First-principles data

We ran r²SCAN on Y6Zr3W3N16 (Pm) and found that its density is 6.23 g/cm³ and its cohesive energy is 6.62 eV/atom.
We ran r²SCAN on KCuB3Se (I4/mmm) and found that its density is 4.22 g/cm³ and its cohesive energy is 4.62 eV/atom.
We ran r2SCAN+rVV10 on Sn3TeS5 (I2_12_12_1) and found that its density is 4.03 g/cm³, its energy above competing phases is 111 meV/atom and its cohesive energy is 3.50 eV/atom.
When InMo3Re3Se8 (R3) is calculated with r2SCAN+rVV10, the density is 8.39 g/cm³, the energy above competing phases is 77 meV/atom and the cohesive energy is 4.93 eV/atom.
We ran r2SCAN+U on LuCu2ScO4 (P-3m1) and found that its density is 6.26 g/cm³ and its energy above competing phases is 33 meV/atom.
When CdPdO3 (Cmcm) is calculated with r2SCAN+rVV10, the density is 8.07 g/cm³ and the cohesive energy is 3.73 eV/atom.
We ran r2SCAN+rVV10 on AgAuIn2S4 (I-42m) and found that its density is 5.74 g/cm³, its energy above competing phases is 94 meV/atom and its cohesive energy is 3.52 eV/atom.
We ran r2SCAN+U on WMoO4 (P-42_1m) and found that its density is 8.07 g/cm³ and its energy above competing phases is 11 meV/atom.
We ran r2SCAN+U on MgMnF4 (P2/c) and found that its density is 3.65 g/cm³ and its energy above competing phases is 7 meV/atom.
We ran r2SCAN+rVV10 on LiTlSe (P3m1) and found that its density is 6.36 g/cm³, its energy above competing phases is 109 meV/atom and its cohesive energy is 3.04 eV/atom.
When GaNbO4 (P2/c) is calculated with r²SCAN, the density is 5.91 g/cm³, the energy above competing phases is -11 meV/atom and the cohesive energy is 6.00 eV/atom.
We ran r²SCAN on Cs2NaAs3O9 (R3) and found that its density is 3.84 g/cm³, its energy above competing phases is 32 meV/atom and its cohesive energy is 4.07 eV/atom.